{"formula": "Cr4AsP", "sg": "P4/mmm", "case": "1 + 1 superlattice", "xc": "MGGAC", "remark": "not the ground state", "electronic DOS in a window of about ±0.4 eV centered on the Fermi energy [states/eV per atom]": 0.603, "spin polarisation in the vicinity of the Fermi level [%]": -35.59, "maximum site-projected spin moment [Bohr magnetons]": 3.066}
{"formula": "rhombohedral BaLa₂Co", "sg": "R3m", "xc": "vdW-DF3-opt1", "electronic DOS in a window of about ±0.4 eV centered on the Fermi energy [states/eV per atom]": 1.059}
{"formula": "tetragonal BaSrZn₂Si₂", "sg": "P4mm", "xc": "DFT-LDA", "electronic DOS in a window of about ±0.4 eV centered on the Fermi energy [states/eV per atom]": 0.205}
{"formula": "B2 RhAl", "sg": "Pm-3m", "xc": "GGA-PBEsol", "electronic DOS in a window of about ±0.4 eV centered on the Fermi energy [states/eV per atom]": 0.348}
{"formula": "trigonal Mn₂Al₄GaGe", "sg": "P3̄m1", "case": "superlattice with a 2 + 2 repeat", "xc": "EV93", "electronic DOS in a window of about ±0.4 eV centered on the Fermi energy [states/eV per atom]": 0.592, "spin polarisation in the vicinity of the Fermi level [%]": -36.52, "maximum site-projected spin moment [Bohr magnetons]": 1.621}
{"formula": "orthorhombic WV₂Re₂Al", "sg": "Imm2", "case": "superlattice with a 1 + 1 repeat", "xc": "HSE", "electronic DOS in a window of about ±0.4 eV centered on the Fermi energy [states/eV per atom]": 0.425}
{"formula": "trigonal CMo₂", "sg": "P3̄m1", "xc": "GGA-PBEsol", "electronic DOS in a window of about ±0.4 eV centered on the Fermi energy [states/eV per atom]": 0.524}
{"formula": "orthorhombic Ta₄CoNi", "sg": "Cmme", "case": "superlattice with a 1 + 1 repeat", "xc": "DFT-LDA", "electronic DOS in a window of about ±0.4 eV centered on the Fermi energy [states/eV per atom]": 0.941}
{"formula": "tetragonal MnCr", "sg": "P4/nmm", "case": "superlattice with a 2 + 2 repeat", "xc": "r²SCAN", "electronic DOS in a window of about ±0.4 eV centered on the Fermi energy [states/eV per atom]": 1.176}
{"formula": "orthorhombic Ca₂Pt₂Al", "sg": "Immm", "xc": "optB88-vdW", "electronic DOS in a window of about ±0.4 eV centered on the Fermi energy [states/eV per atom]": 0.428}
{"formula": "tetragonal HfZrIn₆", "sg": "P4/nmm", "case": "superlattice with a 2 + 2 repeat", "xc": "r²SCAN", "electronic DOS in a window of about ±0.4 eV centered on the Fermi energy [states/eV per atom]": 0.291}
{"formula": "B2 NiMn", "sg": "Pm-3m", "xc": "GGA-PBEsol", "electronic DOS in a window of about ±0.4 eV centered on the Fermi energy [states/eV per atom]": 0.805, "spin polarisation in the vicinity of the Fermi level [%]": -41.29, "maximum site-projected spin moment [Bohr magnetons]": 3.423}